Calculated properties

titanium(III) nitride in Fm-3m, ordered alloy with Ta on 1 of 8 Ti sites, neutral Ti7TaN8 cell of symmetry Fm-3m, in tension along [100], other stresses relaxed by RPBE (remark: not checked against measurements; earlier instabilities weren't tested; the pure host has one before its peak; too small to tell from the k-mesh's error) => Δσ_ideal/σ_ideal(pure host) -0.6 %